First-principles data

- BaGeAs (P-6m2), (11-20) surface, 9.2 Å film: PBEsol density of states within about 0.2 eV of the Fermi energy 0.363 states/eV per atom
- LaTa4O12 (Im-3m), niobium incorporated on the tantalum sublattice, 1 in every 8 substituted: PBEsol ΔE_sub 0.7 eV
- Fe9Al2Ga (P-3m1): PBEsol density of states within about 0.4 eV of the Fermi energy 0.714 states/eV per atom, near-EF spin polarization -18.55 %, isotropic shear modulus μ (Hill approximation) 59.78 GPa, isotropic Young's modulus in the Voigt–Reuss–Hill (VRH) scheme 161.7 GPa, maximum zone-centre phonon frequency ω_max of the modelled cell 377.1 cm^-1, maximum site-projected spin moment 2.330 μB
- PdPtGe (100) (I-4m2), 9.9 Å thick: r²SCAN+SOC density of states within about 0.2 eV of the Fermi energy 0.426 states/eV per atom
- PdAu4In (100) (C2/m), 8.7 Å thick: HSE06 work function φ 4.9 eV
- Hf2ZnIn, (110)-cut slab, with a thickness of about 8 Å: HSE06 calculated band-gap energy 0.0 eV
- CdTe (001) (P42/mnm), 11.5 Å thick: HSE12+SOC calculated minimum direct energy gap 2.195 eV [measured: bulk CdTe (zinc blende, F-43m): band gap 1.5 eV]
- Ta2WGe3Si3 (001) (C2), 13.2 Å thick: optB88-vdW (remark: doubtful: it includes the strain energy of another functional's geometry) surface energy σ 1.8 J m⁻²
- Pd2GeSi (P4mm), (110) surface, 14.5 Å film: OFR2 (remark: doubtful: it includes the strain energy of another functional's geometry) surface energy σ 0.8 J m⁻²
- AgAlSiTe4 (I-4), neutral tellurium-on-silver antisite defect, 35 atoms/cell: r²SCAN+rVV10 calculated widest band gap in the vicinity of the Fermi level 0.432 eV, calculated E_LUMO − E_HOMO 0.432 eV
- 2H delafossite CuAlO2 (10-10), 4.9 Å thick: PBEsol VBM depth below vacuum 4.9 eV
- CaFe2Si2 (I4/mmm): r²SCAN formation energy from the elements -0.3 eV atom⁻¹
- Ti5In4, (110)-cut slab, roughly 7 Å in thickness, outermost In sites occupied by Al: r²SCAN (remark: doubtful) calculated band-gap energy 0.0 eV
- triclinic CuWO4 (100), 13.9 Å thick: r²SCAN (remark: not the ground state) maximum site-projected spin moment 0.694 μB
- VMo3 (010) (Immm), 4.4 Å thick: r²SCAN avg. NN distance rNN 2.512 Å, slab thickness between the outermost nuclei 2.070 Å, min. internuclear distance 2.474 Å
- TiPt3Te8 (P-3m1), antimony incorporated on the platinum sublattice (site 1 of 2), 1 in every 12 substituted: rev-vdW-DF2 density of states within about 0.4 eV of the Fermi energy 0.506 states/eV per atom
- PtCo2Rh3Al6 (Cmmm): LDA calculated band-gap energy 0.0 eV
- CaSn2O3 (Pnma), ultrathin sheet, layer count 1: r²SCAN+D3(BJ) formation energy from the elements -2.0 eV atom⁻¹
- ordered Ba0.5Ca0.5S (11-20) (P63/mmc), 10.4 Å thick: PBEsol EA 1.9 eV
- BiNO4 (Aem2), sheet, 2 layers: HISS+SOC calculated band-gap energy 4.3 eV
- HfGeO4 (010) (Cmmm), 13.3 Å thick: HSE06@PBE VBM depth below vacuum 8.7 eV
- RhCoZnAl (F-43m): SevenNet-l3i5 (machine-learned potential) compression modulus 199 GPa
- Cs3IrH6 (110) (Fm-3m), 12.7 Å thick: PBEsol calculated minimum direct energy gap 1.855 eV
- Ga2AlB5N8 (R3m): mTASK calculated widest band gap in the vicinity of the Fermi level 3.302 eV, calculated E_LUMO − E_HOMO 3.302 eV
- LaPdSb2 (100) (P4/nmm), 9.0 Å thick: PBEsol work function φ 3.8 eV
- A15 Mo3Ge: HSE12s density of states within about 0.4 eV of the Fermi energy 0.403 states/eV per atom
- Pt7Cu (Fm-3m), tin incorporated on the copper sublattice, with 25% tin: HISS (remark: doubtful) density of states within about 0.4 eV of the Fermi energy 0.750 states/eV per atom
- Sc2HfZn6 (10-10) (P6/mmm), 6.4 Å thick: PBEsol work function φ 4.3 eV
- Na2LaSbTeS3 (Pm): HSE06 calculated band-gap energy 1.9 eV
- FeTi2Si2 (100) (P4/mbm), 6.0 Å thick: PBEsol maximum site-projected spin moment 0.000 μB
- In2AlPAs2 (P3m1), germanium incorporated on the aluminum sublattice (next to 1 As and 3 P), 1 in every 8 substituted: r²SCAN+D3(BJ)-ATM (remark: doubtful: the moment doesn't fit the electron count, so bands are partly filled on this k-mesh) total magnetic moment per cell 0.556 μB, maximum site-projected spin moment 0.098 μB
- LiCr2IO6 (R3): PBEsol formation energy from the elements -1.5 eV atom⁻¹